First-principles data

Compound	Case	Functional	Remark	¹⁷O quadrupole coupling constant (C_Q) [MHz]
low-density amorphous structure of InGaZnO4 at 5.24 grams per cubic centimetre	O atom (bonded to 2 Ga and 1 Zn at 1.86 to 2.04 Å), defect-free, quenched sample 4	HSE06 on r²SCAN geometries	such values missed their lab check; a learned potential made the glass	6.40